Within HSE03, ZrGa2-type TiAl2 (under biaxial strain of -2% in the (100) plane) is found to have a calculated band gap of 0.00 eV.